When LaOs2 (P63/mmc) is calculated with DFT (r2SCAN), the local spin moment on Os is 0.00 μ_B. We ran HSE06+D3 on RbOs2O6 (Fd-3m) and found that its local spin moment on Os is 1.19 μ_B. We ran rev-vdW-DF2 on KOs2O6 (Fd-3m) and found that its local spin moment on Os is 0.00 μ_B.